Simulation summary

Formula, Space group, Case, Method, Remark, Formation energy per atom [eV per atom]
NiV2F12, "P-1, No. 2", "2D sheet, 1 layer", r2SCAN+rVV10, -, -2.81
GeSeTe, "C2/m, No. 12", -, rVV10, -, -0.08
Rb2P2MnS6, P21/c, -, DFT-r2SCAN, -, -0.97
CePdP, "P63/mmc, No. 194", -, DFT-PBEsol, -, -1.20
Ga3Al2N2Sb2P, "Cm, No. 8", -, PET-OMat-S (machine-learned potential), -, -0.20
ScCoP, Pnma, -, DFT-PBEsol, -, -1.25
TaVCo, "Ima2, No. 46", -, DFT-PBEsol, -, -0.16
Ba4La4SbAs3, "Amm2, No. 38", -, DFT-r2SCAN, -, -1.10
Mn2Ni4Zn3, "C2/m, No. 12", -, DFT-r2SCAN, doubtful: it includes the strain energy of another functional's geometry, -0.22
Ca2Pt2SiGe, "P21, No. 4", -, DFT-r2SCAN, -, -1.01
Hg2Zn2SeTe3, "P3m1, No. 156", -, DFT-HSE06, doubtful: it includes the strain energy of another functional's geometry, -0.43
Cu2Ni5, C2/m, -, MACE-MPA-0 (machine-learned potential), -, 0.03